Calculated properties

| crystal | symmetry | functional | magnetization M [μ_B/atom] |
|---|---|---|---|
| Li2MgRh2O6 | C2/m | DFT (r2SCAN) | 0.00 |